We ran BEEF-vdW on V$_4$NiCoSe$_8$ in P-1 (remark: doubtful: the average over energy may be far from the value at the Fermi level itself, and can even change the other way) and found that its density of states within about 0.4 eV of the Fermi level is 0.788 states/eV per atom. We ran r2SCAN on the $\mathrm{Ti_{Sc}}$ defect in Ga$_2$CuSc in P4/mmm (1 in 8) and found that its density of states within about 0.4 eV of the Fermi level is 0.452 states/eV per atom. We ran r2SCAN on a neutral Zn vacancy (site 5 of 5) in Hg3Zn5S7Se in P3m1 (48-atom cell) (remark: doubtful: the moment doesn't fit the electron count, so bands are partly filled on this k-mesh) and found that its net spin moment of the cell is 0.750 μB and its largest spin moment on one atom is 0.116 μB. We ran SCAN on the $\mathrm{v_{Pd}}^{0}$ defect in PdNa$_2$H$_4$ in I4/mmm (28-atom cell, from the pure elements) (remark: doubtful: it includes the strain energy of another functional's geometry) and found that its defect formation energy is 2.26 eV. When a slab cut parallel to the (10-10) plane of Al$_3$Ga$_2$IrSc$_3$ (about 12 Å thick (on the ordered crystal's own axes), with Sn for the outermost Ga) is calculated with PBEsol, the work function is 3.73 eV. When the $\mathrm{Se_{i}}^{0}$ defect in Pb$_4$SSe$_3$ in Pmm2 (32-atom cell, from the pure elements) is calculated with rVV10, the defect formation energy is 1.67 eV. When a (110)-oriented Mo$_3$Nb surface in Fm-3m (8.9 Å film) is calculated with HSE06, the calculated band gap is 0.00 eV. When a (101)-oriented Zn$_4$PtY$_5$ surface in P4/mmm (10.4 Å film) is calculated with HSEsol (remark: doubtful: it includes the strain energy of another functional's geometry), the surface energy is 1.38 J/m². We ran r2SCAN on Ga substituting for Al in Hf2Ta2AlC3 in P63/mmc (25% Ga) and found that its density of states within about 0.4 eV of the Fermi level is 0.244 states/eV per atom. When the $\mathrm{B_{C}}$ defect (next to 3 Ta and 3 V) in VTa$_2$TiC$_3$ in R3m (1 in 12) is calculated with r2SCAN, the lattice constant a is 3.087 Å, the lattice constant c is 29.57 Å, the mean distance from the doped site to its 6 nearest neighbours is 2.192 Å and the change in volume per atom is 0.636 %. We ran HSE06 on Cu substituting for Ge in ZrGeO4 in I41/a (1 in 4) and found that its calculated widest gap near the Fermi level is 3.754 eV, its calculated gap between filled and empty levels is 1.501 eV, its net spin moment of the cell is 1 μB and its largest spin moment on one atom is 0.303 μB. When the (001) surface of CaNiGa4 in Pmma (20.5 Å film) is calculated with HSE06 (remark: doubtful: it includes the strain energy of another functional's geometry), the surface energy is 0.65 J/m².